{"compound": "ThCr2Si2-type BaRu2As2", "system": "zinc substitutional on arsenic, 25% Zn", "method": "DFT (r2SCAN)", "density of states within about 0.4 eV of the Fermi level [states/eV per atom]": 0.510}
{"compound": "IrSn", "space_group": "P-3m1, #164", "system": "aluminum substitutional on tin, 1 in 18", "method": "hybrid DFT (HSE06)", "density of states within about 0.4 eV of the Fermi level [states/eV per atom]": 0.294}
{"compound": "Ba3Al5", "space_group": "P63/mmc, #194", "system": "gallium substitutional on aluminum (3-fold site), 1 in 20", "method": "HSE03", "density of states within about 0.4 eV of the Fermi level [states/eV per atom]": 0.391}
{"compound": "Sr2IrCoSi2", "space_group": "P-4m2, #115", "system": "neutral antisite iridium on the silicon sublattice, 24-atom cell", "method": "DFT (r2SCAN)", "density of states within about 0.4 eV of the Fermi level [states/eV per atom]": 0.619}
{"compound": "Sc10Sb3As3", "space_group": "P-62m", "system": "Ga substituting for As, 1 in 6", "method": "DFT (LDA)", "density of states within about 0.4 eV of the Fermi level [states/eV per atom]": 0.844}
{"compound": "Nb2BGe", "space_group": "P63/mmc", "method": "DFT (r2SCAN)", "remark": "doubtful", "density of states within about 0.4 eV of the Fermi level [states/eV per atom]": 0.456}
{"compound": "Sc2TiB6", "space_group": "P-31m", "method": "DFT-PBEsol", "density of states within about 0.4 eV of the Fermi level [states/eV per atom]": 0.263}
{"compound": "Sc3InHf2N6", "space_group": "Pm", "system": "neutral Hf vacancy (site 2 of 2), 24-atom cell", "method": "DFT-PBEsol", "density of states within about 0.4 eV of the Fermi level [states/eV per atom]": 0.011}
{"compound": "ZrCoZn4", "space_group": "Pmma, #51", "system": "copper substitutional on cobalt, 25% Cu", "method": "DFT (LDA)", "density of states within about 0.4 eV of the Fermi level [states/eV per atom]": 0.496}
{"compound": "L10 titanium monoaluminide", "system": "manganese substitutional on aluminum, 1 in 16", "method": "DFT (r2SCAN)", "density of states within about 0.4 eV of the Fermi level [states/eV per atom]": 0.788}
{"compound": "TiTaCo3Cu", "space_group": "R3m, #160", "system": "manganese substitutional on titanium, 1 in 4", "method": "hybrid DFT (HSE06)", "density of states within about 0.4 eV of the Fermi level [states/eV per atom]": 0.496, "spin polarisation near the Fermi level [%]": 3.97, "net spin moment of the cell [μB]": 16.43, "largest spin moment on one atom [μB]": 3.898}
{"compound": "TiReMoS3Se3", "space_group": "Cm, #8", "method": "HSE06+D3(BJ)", "density of states within about 0.4 eV of the Fermi level [states/eV per atom]": 0.117}
{"compound": "Sr3Fe2SnO9", "space_group": "P-3", "system": "neutral Sr vacancy (site 2 of 2), 45-atom cell", "method": "r2SCAN+rVV10", "density of states within about 0.4 eV of the Fermi level [states/eV per atom]": 0.187, "spin polarisation near the Fermi level [%]": 33.96, "net spin moment of the cell [μB]": 22.03, "largest spin moment on one atom [μB]": 3.504}
{"compound": "RuPtAl2", "space_group": "P4/mmm, #123", "system": "gold substitutional on platinum, 1 in 8", "method": "DFT (r2SCAN)", "density of states within about 0.4 eV of the Fermi level [states/eV per atom]": 0.204}
{"compound": "Mg2ZrPt3", "space_group": "P-3m1", "system": "neutral Pt vacancy (next to 5 Mg and 3 Zr), 36-atom cell", "method": "OFR2", "density of states within about 0.4 eV of the Fermi level [states/eV per atom]": 0.481}
{"compound": "MgLa2Cu3Zn4", "space_group": "P-4m2, #115", "system": "neutral antisite copper on the magnesium sublattice, 40-atom cell", "method": "hybrid DFT (HSE06)", "density of states within about 0.4 eV of the Fermi level [states/eV per atom]": 0.603}
{"compound": "Sc2Ir5B4", "space_group": "Fmmm, #69", "method": "rev-vdW-DF2", "density of states within about 0.4 eV of the Fermi level [states/eV per atom]": 0.334}
{"compound": "Mo3Pb", "space_group": "Pm-3n, #223", "method": "TM", "density of states within about 0.4 eV of the Fermi level [states/eV per atom]": 0.641}
{"compound": "TiV2MoN4", "space_group": "P3m1, #156", "system": "neutral vacancy on the molybdenum sublattice, 32-atom cell", "method": "MS-PBEl", "density of states within about 0.4 eV of the Fermi level [states/eV per atom]": 0.463}
{"compound": "V3WAl2C2", "space_group": "P3m1", "method": "vdW-DF", "density of states within about 0.4 eV of the Fermi level [states/eV per atom]": 0.581}
{"compound": "Pt6AuIn", "space_group": "P4/mmm", "system": "Ag substituting for Pt (next to 4 Au and 8 Pt), 1 in 24", "method": "SOGGA", "density of states within about 0.4 eV of the Fermi level [states/eV per atom]": 0.835}
{"compound": "TiV4Cr", "space_group": "C2/m", "system": "neutral C interstitial, 24-atom cell", "method": "DFT (r2SCAN)", "density of states within about 0.4 eV of the Fermi level [states/eV per atom]": 1.275}
{"compound": "Pt8In2P", "space_group": "Cmmm, #65", "system": "tin substitutional on indium, 1 in 6", "method": "r2SCAN+D3(BJ)-ATM", "density of states within about 0.4 eV of the Fermi level [states/eV per atom]": 0.385}
{"compound": "CaYAu2Ga4", "space_group": "Amm2, #38", "method": "hybrid DFT (HSE06)", "density of states within about 0.4 eV of the Fermi level [states/eV per atom]": 0.213}
{"compound": "La3ScSn12", "space_group": "P4/mmm", "method": "DFT (LDA)", "density of states within about 0.4 eV of the Fermi level [states/eV per atom]": 0.586}
{"compound": "Pt12Pd3Ga", "space_group": "P4/mmm, #123", "system": "neutral vacancy on the platinum sublattice (site 4 of 5), 32-atom cell", "method": "vdW-DF2", "density of states within about 0.4 eV of the Fermi level [states/eV per atom]": 1.206}
{"compound": "orthorhombic SrCuO2", "method": "DFT-PBEsol", "density of states within about 0.4 eV of the Fermi level [states/eV per atom]": 0.178}
{"compound": "Ti3ZnC2", "space_group": "P63/mmc", "method": "hybrid DFT (HSE06)", "density of states within about 0.4 eV of the Fermi level [states/eV per atom]": 0.304}
{"compound": "AuCu2In4", "space_group": "P-1", "method": "hybrid DFT (HSE06)", "density of states within about 0.4 eV of the Fermi level [states/eV per atom]": 0.306}
{"compound": "YAu8Al4", "space_group": "P-1, #2", "system": "neutral antisite yttrium on the gold sublattice (next to 4 Al, 5 Au and 1 Y), 26-atom cell", "method": "DFT-PBEsol", "density of states within about 0.4 eV of the Fermi level [states/eV per atom]": 0.321}
{"compound": "LiIrBi2O6", "space_group": "R3, #146", "system": "silicon substitutional on bismuth (site 2 of 2), 1 in 6", "method": "BLYP", "density of states within about 0.4 eV of the Fermi level [states/eV per atom]": 0.442}
{"compound": "RuO2", "space_group": "Pa-3", "method": "LAK", "density of states within about 0.4 eV of the Fermi level [states/eV per atom]": 0.498}